Simulation summary

crystal  space group  system  theory  remark  result
Sc5Co2Te  Fmmm, no. 69  neutral tellurium-on-cobalt antisite (Te_Co), 32 atoms per supercell  r2SCAN  -  average outward displacement of the defect's nearest neighbors 0.180 Å; largest host-atom relaxation distance 0.252 Å
TiMnCoGe  F-43m  neutral Co-on-Ge antisite, 32-atom cell  r2SCAN  -  average outward displacement of the defect's nearest neighbors -0.027 Å; largest host-atom relaxation distance 0.061 Å
YTi2Rh2  I4/mmm, no. 139  neutral rhodium-site vacancy (V_Rh), 25 atoms per supercell  r2SCAN  -  average outward displacement of the defect's nearest neighbors -0.058 Å; largest host-atom relaxation distance 0.155 Å
VNi6In  P4/mmm, no. 123  neutral nickel-on-vanadium antisite (Ni_V), 32 atoms per supercell  r2SCAN  -  average outward displacement of the defect's nearest neighbors 0.003 Å; largest host-atom relaxation distance 0.014 Å
HfTi3Mo4C8  P2/m, no. 10  neutral carbon-site vacancy (V_C) (site 1 of 3), 32 atoms per supercell  r2SCAN  -  average outward displacement of the defect's nearest neighbors 0.104 Å; largest host-atom relaxation distance 0.150 Å
YNiCuZn  R3m, no. 160  neutral nickel-on-yttrium antisite (Ni_Y), 32 atoms per supercell  r2SCAN  -  average outward displacement of the defect's nearest neighbors -0.069 Å; largest host-atom relaxation distance 0.466 Å
MgZrPd  P31m, no. 157  neutral magnesium-on-palladium antisite (Mg_Pd) (6-fold site), 27 atoms per supercell  r2SCAN  -  average outward displacement of the defect's nearest neighbors 0.073 Å; largest host-atom relaxation distance 0.248 Å
ZrIr2Pd  P4/mmm, no. 123  neutral palladium-on-zirconium antisite (Pd_Zr), 32 atoms per supercell  r2SCAN  -  average outward displacement of the defect's nearest neighbors -0.029 Å; largest host-atom relaxation distance 0.032 Å
Zr2AuAl3  R-3m, no. 166  neutral aluminum-on-gold antisite (Al_Au), 48 atoms per supercell  r2SCAN  -  average outward displacement of the defect's nearest neighbors 0.026 Å; largest host-atom relaxation distance 0.033 Å
Ce4Rh12Si  Im-3m, no. 229  neutral rhodium-on-cerium antisite (Rh_Ce), 34 atoms per supercell  r2SCAN  -  average outward displacement of the defect's nearest neighbors -0.135 Å; largest host-atom relaxation distance 0.185 Å
YNiB4  I4/mmm  neutral Ni vacancy, 24-atom cell  r2SCAN  -  average outward displacement of the defect's nearest neighbors 0.028 Å; largest host-atom relaxation distance 0.081 Å
La2Ir4GeSi3  P-4m2, no. 115  neutral silicon-site vacancy (V_Si) (5-fold site), 30 atoms per supercell  r2SCAN  -  average outward displacement of the defect's nearest neighbors 0.088 Å; largest host-atom relaxation distance 0.380 Å
Ga2Al2AsSb3  Cm, no. 8  neutral gallium-on-antimony antisite (Ga_Sb) (site 6 of 6), 48 atoms per supercell  r2SCAN  -  average outward displacement of the defect's nearest neighbors -0.152 Å; largest host-atom relaxation distance 0.166 Å
Hf5Nb3CN7  Pm, no. 6  neutral niobium-site vacancy (V_Nb) (site 3 of 3), 32 atoms per supercell  r2SCAN  -  average outward displacement of the defect's nearest neighbors 0.091 Å; largest host-atom relaxation distance 0.251 Å
Pt11In5  P2/m, no. 10  neutral platinum-site vacancy (V_Pt) (site 3 of 7), 32 atoms per supercell  r2SCAN  -  average outward displacement of the defect's nearest neighbors -0.046 Å; largest host-atom relaxation distance 0.160 Å
Ta4Mo3  R-3m, no. 166  neutral molybdenum-on-tantalum antisite (Mo_Ta) (site 1 of 2), 28 atoms per supercell  r2SCAN  doubtful: the result may have an error that comes from the set-up or the analysis  average outward displacement of the defect's nearest neighbors -0.012 Å
ZrPd2Sb  P63/mmc, no. 194  neutral antimony-on-palladium antisite (Sb_Pd), 32 atoms per supercell  r2SCAN  -  average outward displacement of the defect's nearest neighbors 0.140 Å; largest host-atom relaxation distance 0.388 Å
ScCu9In2  C2/m  neutral In vacancy, 36-atom cell  r2SCAN  -  average outward displacement of the defect's nearest neighbors -0.028 Å; largest host-atom relaxation distance 0.227 Å
Ag4Al3  P1, no. 1  neutral silver-site vacancy (V_Ag) (site 4 of 4), 28 atoms per supercell  r2SCAN  -  average outward displacement of the defect's nearest neighbors -0.043 Å; largest host-atom relaxation distance 0.106 Å
TiHf2NbO8  Cmmm, no. 65  neutral oxygen-site vacancy (V_O) (next to 2 Hf and 1 Ti), 24 atoms per supercell  r2SCAN  -  average outward displacement of the defect's nearest neighbors -0.046 Å; largest host-atom relaxation distance 0.099 Å
ordered InP0.375Sb0.625  R3m, no. 160  neutral phosphorus-site vacancy (V_P) (site 3 of 3), 48 atoms per supercell  r2SCAN  -  average outward displacement of the defect's nearest neighbors -0.173 Å; largest host-atom relaxation distance 0.590 Å
PbSnTe2  Pmma, no. 51  neutral tin-on-lead antisite (Sn_Pb), 32 atoms per supercell  r2SCAN  -  average outward displacement of the defect's nearest neighbors -0.045 Å; largest host-atom relaxation distance 0.057 Å
La2Pt3AgSn4  P-4m2, no. 115  neutral tin-site vacancy (V_Sn) (site 1 of 3), 30 atoms per supercell  r2SCAN  -  average outward displacement of the defect's nearest neighbors 0.027 Å; largest host-atom relaxation distance 0.114 Å
Ti4Ni2P3  Amm2, no. 38  neutral titanium-site vacancy (V_Ti) (site 3 of 3), 36 atoms per supercell  r2SCAN  -  average outward displacement of the defect's nearest neighbors -0.025 Å; largest host-atom relaxation distance 0.084 Å